Task: estimate the GGA-PBEsol result for Mg randomly substituted for Rh in Rh in #225 (concentration of 12.0 per 100 host sites).
Answer: smallest nearest-neighbour separation between magnesium atoms 2.70 angstrom, minimum Mg–Rh nearest-neighbor distance 2.63 angstrom and smallest nearest-neighbour separation between rhodium atoms 2.59 angstrom